Simulation summary

| compound | space group | case | functional | result |
|---|---|---|---|---|
| In2Ga2Se3Te | P3m1 | neutral Ga vacancy (site 2 of 2), under -3% of biaxial strain in the (0001) plane (on the ordered crystal's own axes), 32-atom cell, from the pure elements | PET-OMat-S+D3(BJ) (machine-learned potential) | E_form 1.88 eV |
| ThPb | - | (11-20)-cut slab, ≈9 Å thick, Pb → Ge substitution at the outermost Pb sites | r²SCAN | density of states within about 0.2 eV of the Fermi energy 0.685 states/eV per atom |
| fluorite-type cobalt disilicide | Fm-3m | - | LDA | calculated band gap 0.00 eV |
| TiTaO4 | I-4m2 | (100) surface, 3.9 Å film | GGA-PBE | average nearest-neighbor distance 1.906 Å; distance between the top and bottom atomic planes of the slab 2.407 Å; shortest interatomic distance 1.842 Å |